When Pd₂Ni₃In₂ (space group C2/m) ([100]–[010] shear strain: +4.5%) is calculated with vdW-DF-cx, the calculated band gap is 0.00 eV. We ran BEEF-vdW on VNb (space group Pmm2) and found that its calculated band gap is 0.00 eV. When ordered Hf₁.₅Ti₀.₅TaN₃ (space group P3m1) is calculated with HSE06, the calculated band gap is 0.00 eV. We ran HSE06 on CsPH (space group C2/m) (with the lattice vectors of CsAsH) and found that its calculated band gap is 1.40 eV. We ran QSGW on rhombohedral BaTiO₃ (space group R3m) and found that its calculated band gap is 4.86 eV. As measured, BaTiO3 (tetragonal perovskite) has a band gap of 3.2 eV (approximate value). When Ca3MgZn2N2Sb2 (space group Pm) (on the lattice of Ca3MgZn2N2As2) is calculated with r2SCAN, the calculated band gap is 0.00 eV. When SrMgAl3 (space group I-4m2) is calculated with PBEsol, the calculated band gap is 0.00 eV. We ran HSE06 on La₄ZnNi₃O₁₀ (space group P-1) and found that its calculated band gap is 2.71 eV. We ran r2SCAN on InCr₄NiSe₈ (space group F-43m) (+2.25% uniaxial deformation along [001], cell otherwise fixed) (remark: doubtful: the run may have ended in a false, metastable or unconverged electronic or spin state) and found that its calculated band gap is 0.00 eV. We ran GW (G0W0@r2SCAN) on C2N2 (space group Pbca) (-2% biaxial strain in the (001) plane) and found that its calculated band gap is 8.96 eV. We ran SCAN0 on B₃P₂As (space group Pmm2) (P = 8 GPa) and found that its calculated band gap is 2.62 eV. When InGaAl₄Sb₄P₂ (space group Cm) is calculated with PBEsol (remark: doubtful: the gap is so narrow that the bands may be crossed or inverted), the calculated band gap is 0.07 eV. When Ag₂V₂TiSe₆ (space group P-31m) is calculated with PBEsol, the calculated band gap is 0.00 eV. When Mn₆B₂Si (space group Immm) is calculated with LAK, the calculated band gap is 0.00 eV. When SrCu₆F₈ (space group R-3) (+1.5% (0001) biaxial strain) is calculated with PBEsol, the calculated band gap is 0.31 eV. When Cu₂Ag₆In (space group Immm) is calculated with r2SCAN+rVV10, the calculated band gap is 0.00 eV. We ran r2SCAN on In2Ga2GeO8 (space group C2/m) (-1% biaxial strain in the (001) plane) and found that its calculated band gap is 2.30 eV. When Cu₂CdHfSe₄ (space group P1) is calculated with revM06, the calculated band gap is 2.31 eV. When ordered Mg₀.₅Zn₀.₅Te (space group Pm) is calculated with optPBE-vdW, the calculated band gap is 1.59 eV. We ran GW (G0W0@HSE06) on 8H-SiC (space group P63mc) (+3.6% shear strain between [11-20] and [1-100]) and found that its calculated band gap is 2.47 eV. In experiments on unstrained SiC (8H, P63mc), the band gap is 2.86 eV (indirect, exciton gap). We ran r2SCAN+rVV10 on FeCoPBr (space group Pmm2) and found that its calculated band gap is 0.00 eV. We ran PBEsol on ordered K₀.₅Na₀.₅AlGe (space group P4mm) and found that its calculated band gap is 0.00 eV. When YbCl₂ (space group P-3m1) is calculated with HSE06+D3 (remark: doubtful: two programs disagree under rVV10; 4f levels left out), the calculated band gap is 6.90 eV. When Sc₄PtNi₂Al (space group R-3m) (-0.5% (0001) biaxial strain) is calculated with r2SCAN+SOC, the calculated band gap is 0.00 eV.